First-principles data

When CoGeHPa (P-6m2) is calculated with r2SCAN meta-GGA, the bare conduction-electron plasma energy E_p is 2.09 eV, the lowest unscreened intraband plasma energy over electric-field directions is 1.70 eV, the lowest bulk plasmon energy is 17.23 eV, the solar energy absorption of an opaque layer is 47 %, the VLT (10 nm film) is 20 % and the spectral width of the indefinite-permittivity range is 0.00 eV.
When CrSbSe3 (P2_1/m) is calculated with r2SCAN+rVV10 shifted to the HSE06 gap, the refractive index at 589 nm nearly normal to the ab plane is 3.69, the index of refraction for b-polarized light (589 nm) is 3.96 and the refractive index for 589 nm light polarised at an angle of 7° to the a-axis is 4.16.